Computed values

Mg$_{2}$BiSbO$_{6}$ in No. 148 / SevenNet-0 (machine-learned potential) / modulus of rigidity (Hill average) 59.64 GPa / isotropic Young's modulus in the Voigt–Reuss–Hill (VRH) scheme 153.2 GPa / elastic constant C$_{11}$ 225.2 GPa / elastic constant C$_{12}$ 80.87 GPa / elastic constant C$_{13}$ 68.68 GPa / elastic constant C$_{33}$ 183.5 GPa
ZrTiNbN$_{3}$ in No. 44 / MACE-MPA-0 (machine-learned potential) / modulus of rigidity (Hill average) 89.98 GPa / isotropic Young's modulus in the Voigt–Reuss–Hill (VRH) scheme 242.7 GPa / polycrystalline Poisson's ratio ν (Hill average) 0.349 / polycrystalline P-wave velocity 7.493 km s⁻¹ / speed of sound (shear waves, polycrystal) 3.611 km s⁻¹ / θ$_{D}$ from the mean sound velocity 543.6 K
wurtzite AlAs / PET-OMAD-S (machine-learned potential) / modulus of rigidity (Hill average) 35.31 GPa / isotropic Young's modulus in the Voigt–Reuss–Hill (VRH) scheme 90.73 GPa / energy relative to zinc blende 2.45 meV/atom / polycrystalline Poisson's ratio ν (Hill average) 0.285 / calculated Vickers hardness (empirical relation) 5.331 GPa / polycrystalline P-wave velocity 5.636 km s⁻¹; vs expt.: AlAs (F-43m): shear modulus = 42.4 GPa, Young's modulus = 116 GPa, longitudinal speed of sound = 5.7 km/s (approximate, derived from GaAs/AlAs superlattice line frequencies with elastic model, along growth axis, Raman folded acoustic phonons); AlAs (sphalerite, F-43m): microindentation hardness = 500 kgf/mm² (50 g load); AlAs (zincblende, F-43m): Poisson's ratio = 0.3
Mg$_{3}$CdO$_{4}$ in No. 12 / PET-MAD-S 1.6 (machine-learned potential) / modulus of rigidity (Hill average) 94.26 GPa / isotropic Young's modulus in the Voigt–Reuss–Hill (VRH) scheme 233.2 GPa / polycrystalline Poisson's ratio ν (Hill average) 0.237 / polycrystalline P-wave velocity 7.375 km s⁻¹ / speed of sound (shear waves, polycrystal) 4.329 km s⁻¹ / θ$_{D}$ from the mean sound velocity 656.9 K
In$_{2}$AlGaO$_{6}$ in No. 8 / rVV10 / modulus of rigidity (Hill average) 40.46 GPa / isotropic Young's modulus in the Voigt–Reuss–Hill (VRH) scheme 102.4 GPa / highest zone-center phonon frequency of the computed cell 747.2 1/cm / energy of mixing ΔE$_{mix}$ (reference states: InAlO$_{3}$ and InGaO$_{3}$, both in space group Cmc21) 2.583 meV/atom / polycrystalline Poisson's ratio ν (Hill average) 0.265
Pt$_{3}$Ni$_{2}$Cu in No. 123 / r²SCAN (remark: doubtful) / modulus of rigidity (Hill average) 89.21 GPa / isotropic Young's modulus in the Voigt–Reuss–Hill (VRH) scheme 236.4 GPa / elastic constant C$_{11}$ 364.9 GPa / elastic constant C$_{12}$ 140.8 GPa / elastic constant C$_{13}$ 187.9 GPa / elastic constant C$_{33}$ 271.3 GPa
KCuS in No. 187 / PET-OMat-S (machine-learned potential) / modulus of rigidity (Hill average) 28.63 GPa / isotropic Young's modulus in the Voigt–Reuss–Hill (VRH) scheme 70.73 GPa / elastic constant C$_{11}$ 117.4 GPa / elastic constant C$_{12}$ 35.95 GPa / elastic constant C$_{13}$ 14.00 GPa / elastic constant C$_{33}$ 63.49 GPa
Ni$_{2}$Sn in No. 227 / GGA-PBEsol / modulus of rigidity (Hill average) 38.98 GPa / isotropic Young's modulus in the Voigt–Reuss–Hill (VRH) scheme 107.8 GPa / elastic constant C$_{11}$ 175.4 GPa / elastic constant C$_{12}$ 143.5 GPa / elastic constant C$_{44}$ 69.86 GPa / polycrystalline Poisson's ratio ν (Hill average) 0.383